Calculated properties

Task: estimate the HSEsol result for Ag2Cu7 in Immm.
Answer: computed band gap 0.00 eV

When AgInGeSe4 (tetragonal) is measured, the band gap is 1.58 eV.
Q: What does MS2 give for AgInGeSe₄ in I4̄, No. 82?
A: The computed band gap is 1.34 eV.

Q: What does AM05 give for K₄CuAgSbBi in Cm, No. 8 (uniaxial strain ε = +0.5% along [001])?
A: The computed band gap is 0.94 eV.

Q: What does r2SCAN+SOC give for Rh₃Ni₃Ru₂Al₈ in P4/mmm, No. 123 (under biaxial strain of +1% in the (001) plane)?
A: The computed band gap is 0.00 eV.

Task: estimate the DFT-r2SCAN result for Mg₈Pd₂Ag₄SnSi in C2/m, No. 12.
Answer: computed band gap 0.00 eV

Q: What does r2SCAN+D3(BJ) give for SrCaBi₄O₈ in Cm, No. 8?
A: The computed band gap is 3.01 eV.

Task: estimate the DFT-HSE06 result for Fe₇Pd in I4/mmm, No. 139 (cell parameters taken from Fe₇Ni).
Answer: computed band gap 0.00 eV

Q: What does DFT-HSE06 give for ZnSnN₂ in R3m, No. 160?
A: The computed band gap is 0.00 eV.

Q: What does DFT-HSE06 give for Ag2PbTe3 in Cmc21?
A: The computed band gap is 0.00 eV.

Task: estimate the B3LYP result for SrPb₂SnTe₃S in Pm, No. 6 (uniaxial ε_[100] = +2%, ε⊥ = 0).
Answer: computed band gap 1.64 eV

Q: What does DFT-r2SCAN give for Mg3Pd4Sn2 in P-3m1?
A: The computed band gap is 0.00 eV.

Q: What does DFT-HSE06 give for an ultrathin sheet of Sn₂HfS₆?
A: The computed band gap is 1.93 eV.